Computed values

vdW-DF-C09 gives orthorhombic Au2Ru2MoTa (space group Amm2, no. 38) (remark: doubtful: it includes the strain energy of another functional's geometry) a TaRuAu–MoRuAu mixing energy (I4mm endmembers as reference) of 13.70 meV per atom.
vdW-DF-C09 gives orthorhombic Au4Ru4Mo3Ta (space group Imm2, no. 44) (remark: doubtful: it includes the strain energy of another functional's geometry) a TaRuAu–MoRuAu mixing energy (I4mm endmembers as reference) of 5.869 meV per atom.